Computed values

silicon-I, substitutional gold (Au(Si)), charge 0, spin 1/2, about C1 symmetry, nucleus: Si with 3 Si at 2.30 to 2.39 Å and 1 Au at 2.41 Å, 3.82 Å from the atom with the most spin
functional: PBEsol on HSE06 geometries
remark: not the lowest state that a search found; the ground state is unsure; rough, as it's sensitive to the k-mesh; the isotropic part lacks core polarization
²⁹Si isotropic hf coupling (A_xx + A_yy + A_zz)/3: 9.48 MHz
²⁹Si anisotropic hyperfine parameter b (with A∥ = a + 2b): 1.57 MHz